We ran PBE on M'-YTaO4 (P2/c) and found that its energy difference ΔE with respect to the P-4m2 phase is -229.7 meV per atom.
We ran PBE on ordered Hf0.5Zr0.5O2 (Cmmm) (remark: doubtful: it includes the strain energy of another functional's geometry) and found that its energy difference ΔE with respect to the P-4m2 phase is -11.94 meV per atom.
When ScTaO4 (C2/c) is calculated with PBE, the energy difference ΔE with respect to the P-4m2 phase is -91.85 meV per atom.